Simulation summary

Task: estimate the PBEsol on HSE06 geometries result for S incorporated on the O sublattice in ZnO (charge +1, spin 1/2, about C1 symmetry, nucleus: Zn with 3 O at 1.93 to 1.94 Å and 1 S at 2.28 Å, 2.28 Å from the atom with the most spin, the lower in isotropic coupling's size of 2 such) (remark: this charge is never the stable one; not fully relaxed; probably depends on the cell's size; sensitive to the k-mesh).
Answer: ⁶⁷Zn quadrupolar coupling constant C_Q 18.0 MHz and spin density integrated over the atom's Voronoi cell 0.015 electrons